Relaxed structures from a DFT study of a free-standing (001) film of 6 cation layers cut from antipolar orthorhombic (Pbca) HfO2; indexed on a 10.0 × 5.2 × 5.0 Å cell, at -3% biaxial strain, bare

They can include metastable forms, forms that only their symmetry keeps from distorting, and reference structures, such as a clean host or a free molecule. Many lattices were held, and may come from another functional. Learned potentials proposed many of the starting structures, and made any amorphous part.

A film (24 Hf and 48 O atoms), relaxed in r2SCAN+rVV10:
72
Lattice="5.0589 0 0 0 9.6771 0 0 0 29.7" pbc="T T F"
O 4.106 0.878 6.978
O 1.674 5.634 7.098
O 1.575 8.462 7.075
O 1.748 2.652 7.345
Hf 2.837 9.564 8.048
Hf 0.694 7.068 8.087
Hf 0.148 1.947 8.18
Hf 2.279 4.291 8.372
O 4.185 3.576 8.629
O 4.132 8.183 8.695
O 1.308 0.657 9.314
O 1.03 5.583 9.533
O 3.83 0.936 9.715
O 3.498 5.595 9.701
O 1.425 7.925 9.845
O 1.297 3.093 9.959
Hf 4.825 4.373 10.618
Hf 4.946 9.107 10.555
Hf 2.322 1.63 11.002
Hf 2.298 6.471 11.034
O 3.61 3.086 11.531
O 3.654 7.94 11.501
O 1.225 0.141 11.965
O 1.207 4.981 12.061
O 3.787 0.613 12.346
O 3.784 5.457 12.343
O 1.46 2.465 12.753
O 1.426 7.362 12.751
Hf 2.72 3.961 13.306
Hf 2.741 8.806 13.303
Hf 0.186 1.243 13.689
Hf 0.198 6.083 13.704
O 4.009 2.749 14.227
O 4.006 7.592 14.224
O 1.289 4.598 14.699
O 1.287 9.443 14.668
O 3.768 0.235 15.033
O 3.767 5.08 15.001
O 1.049 2.086 15.476
O 1.046 6.929 15.473
Hf 4.857 3.594 15.996
Hf 4.869 8.435 16.012
Hf 2.314 0.871 16.397
Hf 2.335 5.717 16.394
O 3.63 2.315 16.95
O 3.595 7.213 16.947
O 1.272 4.22 17.357
O 1.269 9.065 17.354
O 3.849 4.696 17.639
O 3.831 9.537 17.736
O 1.401 1.738 18.199
O 1.445 6.592 18.169
Hf 2.758 3.207 18.666
Hf 2.734 8.047 18.698
Hf 0.109 0.571 19.145
Hf 0.231 5.304 19.082
O 3.758 6.585 19.741
O 3.63 1.753 19.856
O 1.558 4.084 19.999
O 1.225 8.742 19.985
O 4.025 4.094 20.168
O 3.748 9.02 20.386
O 0.924 1.495 21.006
O 0.87 6.102 21.071
Hf 2.776 5.386 21.328
Hf 4.907 7.73 21.521
Hf 4.361 2.609 21.614
Hf 2.219 0.114 21.652
O 3.308 7.025 22.356
O 3.482 1.214 22.626
O 3.379 4.042 22.602
O 0.95 8.8 22.722
